Computed values

With PBEsol, we obtain for CaVSe₃ [Pnma] a density of electronic states g(E) within roughly 0.4 eV on either side of the Fermi level of 0.525 states/eV per atom, a spin polarization near EF of 82.28 % and a maximum local spin moment of 1.226 μ_B.
Calculations on Mg2Ni10As3P [C2] with PBEsol yield a density of electronic states g(E) within roughly 0.4 eV on either side of the Fermi level of 0.608 states/eV per atom.
Calculations on Zr₃Ni₄Si₃Ge [Imm2] (-2% biaxial strain in the (001) plane) with PBEsol yield a density of electronic states g(E) within roughly 0.4 eV on either side of the Fermi level of 0.400 states/eV per atom, an energy difference ΔE with respect to the unstrained lattice of 13.65 meV per atom and a mean biaxial stress (tension positive) of -7.831 GPa.
Calculations on Fe₂Pt₂Pd₅ [C2/m] (spins alternating (110) planes) with PBEsol yield a density of electronic states g(E) within roughly 0.4 eV on either side of the Fermi level of 1.104 states/eV per atom, a maximum local spin moment of 3.102 μ_B and an energy relative to the ferromagnetically initialized state of 114.8 meV per Fe atom.